Computed values

| Formula | Space group | Functional | Result |
|---|---|---|---|
| CrV3S6 | P-1, #2 | r²SCAN | average Bader volume of Cr 9.6 Å3; average Bader volume of V 9.3 Å3; average Bader volume of S 22.1 Å3 |
| Rb2USb2Se6 | C2/m, #12 | r2SCAN+rVV10 | magnitude of m_s(U) with SOC 1.85 μB |